With r2SCAN, we obtain for SrBr2 in C2/m a density of 3.84 g/cm³ and a cohesive energy of 3.89 eV/atom. In the lab, SrBr2 (P4/n) shows a cohesive energy of 3.83 eV per atom (heats of formation). In the lab, SrBr2 (tetragonal, P4/n) shows a density of 4.216 g/cm³ (298 K). Calculations on SrCaSi2N4 in Pc with r2SCAN yield a density of 3.82 g/cm³ and a cohesive energy of 5.41 eV/atom. With PBE, we obtain for KClO3 in P6_3mc a density of 1.73 g/cm³, an energy above competing phases of 101 meV/atom and a cohesive energy of 3.03 eV/atom. In experiments on KClO3 (monoclinic, P21/m), the density is 2.338 g/cm³ (293 K). Calculations on CaZr2H7 in I4_1md with r2SCAN yield a density of 3.86 g/cm³, an energy above competing phases of 65 meV/atom, a cohesive energy of 3.50 eV/atom and a states at Fermi level of 0.24 per eV per atom.